DFT results

[RPBE] Bi at the Σ13 (510)[001] symmetric tilt grain boundary in bcc Mo, one solute atom per 0.76 nm² (remark: only its sign in r2SCAN was checked against measurements): Rice-Wang change in the work of separation per solute atom (negative if embrittling) (solute left where the cleavage finds it) = -2.44 eV
[r²SCAN on r²SCAN+rVV10 geometries] fluorinated (001)-oriented m-HfO2 slab with 7.6 bridge-bonded F atoms per nm², N atom (bonded to N) of intact adsorbed N2O, coverage 0.95 per nm² (remark: one of several forms of this termination; the surface is metastable, as it has a lower form; less sure, as electrons probably drifted into a level that the hole pulls down): Bader charge of N (with the core hole, counting its charge) = -0.14 e, adsorbate's gain of Bader electrons with the core hole (which overstates the charge transfer) = 0.24
[r²SCAN+rVV10] SiO2(101) (α-cristobalite, 4.9 single silanols/nm²), band of the O-H stretch of hydrogen-bonded OH bonded to Mo (one mode per cell) at the reacting site after the step O-MoCl3(OH)* + H2O → O-MoCl2(OH)2* + HCl (earlier: MoCl5 binds at O-H and loses Cl as HCl, then H2O replaces the grafted group's Cl with OH, releasing HCl), 1.6 nm² cell (remark: such values missed their lab check in r2SCAN+rVV10; the product may have lower forms): harmonic wavenumber = 3157 cm-1, harmonic wavenumber with D in place of H = 2301 cm-1
[r²SCAN+rVV10] Bi monomer on the bare WC(0001) surface with W termination (remark: this method missed its lab check on barriers): hopping diffusion barrier in the easiest direction = 0.425 eV